DFT (PBEsol) predicts that a (11-20)-oriented PbTaSe$_2$ surface (space group P-6m2, no. 187) (film 7.0 angstroms in thickness) (remark: doubtful: it includes the strain energy of another functional's geometry) has a surface formation energy of 0.9 J/m2. MACE-MPA-0 (machine-learned potential) predicts that the (010) surface of Sn3SeTe2 (space group C2/m) (6.6 Å film) has a surface formation energy of 0.4 J/m2. PET-MAD-S 1.6 (machine-learned potential) predicts that a (110)-oriented gallium(III) arsenide surface (film 4.1 angstroms in thickness) has a surface formation energy of 0.6 J/m2. Measurements on it find a surface energy of 0.76 J/m² ((110) face, fracture surface energy). DFT (PBE) predicts that a (010)-oriented Al$_2$PSb surface (space group Cm, no. 8) (film 6.2 angstroms in thickness) has a surface formation energy of 0.7 J/m2. DFT-LDA predicts that a (11-20)-oriented AlGaN$_2$ surface (space group P3m1, no. 156) (film 7.9 angstroms in thickness) (remark: doubtful: it includes the strain energy of another functional's geometry) has a surface formation energy of 2.3 J/m2. PET-OMat-S (machine-learned potential) gives the (100) surface of SnGe (space group C2/m) (5.4 Å film) a surface formation energy of 0.3 J/m2. DFT (r2SCAN) predicts that a (010)-oriented Pb$_3$Se$_2$Te surface (space group P2$_1$/m, no. 11) (film 6.6 angstroms in thickness) (remark: doubtful: it includes the strain energy of another functional's geometry) has a surface formation energy of 0.5 J/m2. DFT (r2SCAN) predicts that the (10-10) surface of TiS (space group P63/mmc) (5.6 Å film) has a surface formation energy of 0.9 J/m2. MACE-MPA-0 (machine-learned potential) predicts that a (11-20)-oriented α-lithium gallium oxide surface (film 5.8 angstroms in thickness) has a surface formation energy of 1.4 J/m2. optB86b-vdW gives a (001) slab of testibiopalladite (PdSbTe) (film 6.6 angstroms in thickness) (remark: doubtful: it includes the strain energy of another functional's geometry) a surface formation energy of 0.7 J/m2. rVV10 gives a (0001)-oriented PtIr$_3$ surface (space group P6$_3$/mmc, no. 194) (film 9.0 angstroms in thickness) (remark: doubtful: it includes the strain energy of another functional's geometry) a surface formation energy of 1.9 J/m2. DFT (PBEsol) gives a (11-20)-oriented Hg$_2$STe surface (space group P3m1, no. 156) (film 8.8 angstroms in thickness) a surface formation energy of 0.1 J/m2. DFT (PBEsol) gives a (11-20)-oriented Al$_2$In$_2$AuCo surface (space group R-3m, no. 166) (film 6.3 angstroms in thickness) (remark: doubtful: it includes the strain energy of another functional's geometry) a surface formation energy of 1.2 J/m2. DFT (PBE) gives a (001)-oriented FeAgAs surface (space group P4/nmm, no. 129) (film 6.1 angstroms in thickness) (remark: doubtful) a surface formation energy of 0.7 J/m2. PET-MAD-S 1.6 (machine-learned potential) predicts that a (010)-oriented PdPtSe$_2$S$_2$ surface (space group P2$_1$/c, no. 14) (film 5.6 angstroms in thickness) has a surface formation energy of 0.9 J/m2. PET-OMat-S (machine-learned potential) gives a (110)-oriented nickel surface (film 6.2 angstroms in thickness) a surface formation energy of 2.4 J/m2. When Ni (Fm-3m) is measured, the mean surface energy is 2.28 J/m² (crystal-vapor). DFT (PBE) gives the (110) surface of Heusler VMn2Al (space group Fm-3m) (8.1 Å film) (remark: doubtful: it includes the strain energy of another functional's geometry) a surface formation energy of 2.5 J/m2. MACE-MPA-0 (machine-learned potential) gives a (001)-oriented bcc chromium metal surface (film 4.2 angstroms in thickness) a surface formation energy of 3.2 J/m2. In experiments on Cr (Im-3m), the mean surface energy is 2.3 J/m² (solid at melting point). r2SCAN+rVV10 gives a (010)-oriented NiPt$_3$Si$_4$ surface (space group P2$_1$/m, no. 11) (film 5.3 angstroms in thickness) (remark: doubtful: it includes the strain energy of another functional's geometry) a surface formation energy of 1.9 J/m2. SevenNet-l3i5 (machine-learned potential) gives a (110)-oriented cubic boron arsenide surface (space group F-43m, no. 216) (film 10.2 angstroms in thickness) a surface formation energy of 1.0 J/m2. DFT-LDA predicts that the (11-20) surface of Hg2SeTe (space group P3m1) (4.4 Å film) has a surface formation energy of 0.2 J/m2. DFT (r2SCAN) predicts that the (001) surface of rutile HfO2 (space group P42/mnm) (11.2 Å film) (remark: doubtful: it includes the strain energy of another functional's geometry) has a surface formation energy of 2.2 J/m2. MACE-MPA-0 (machine-learned potential) predicts that a (001)-oriented SnGe$_2$O$_6$ surface (space group C2/c, no. 15) (film 5.3 angstroms in thickness) has a surface formation energy of 1.1 J/m2. DFT (r2SCAN) gives the (11-20) surface of Ga2PAs (space group R3m) (9.7 Å film) (remark: doubtful: it includes the strain energy of another functional's geometry) a surface formation energy of 0.8 J/m2.